Simulation summary

According to r²SCAN, Sr3(BO3)As (space group No. 194) has a magnetic moment per atom of 0.00 μB/atom.
According to r²SCAN, Ti3Al7 (space group I41/amd) has a magnetic moment per atom of 0.00 μB/atom.
According to r2SCANh, Ag24BiO4(PO4)7 (space group No. 197) has a magnetic moment per atom of 0.00 μB/atom.
According to HSE06, Sr5Sn2N6 (space group No. 15) has a magnetic moment per atom of 0.00 μB/atom.
At the r²SCAN level, BaGeSi3O9 (space group No. 40) shows a magnetic moment per atom of 0.00 μB/atom.
At the r²SCAN level, SrYIn (space group P63/mmc) shows a magnetic moment per atom of 0.00 μB/atom.
At the r2SCAN+U level, Li4Mn3Ti5O16 (space group No. 8) (remark: the magnetic order is undecided) shows a magnetic moment per atom of 0.18 μB/atom.
According to r²SCAN, Pd6SnSb (space group No. 123) has a magnetic moment per atom of 0.00 μB/atom.
At the r²SCAN level, LuMgCuAs2 (space group No. 156) shows a magnetic moment per atom of 0.00 μB/atom.
According to r²SCAN, ZrTiAs2 (space group No. 123) has a magnetic moment per atom of 0.00 μB/atom.
At the r²SCAN level, LaNiAl4 (space group No. 51) shows a magnetic moment per atom of 0.00 μB/atom.
At the r²SCAN level, GdNiSb2 (space group P4/nmm) shows a magnetic moment per atom of 0.00 μB/atom.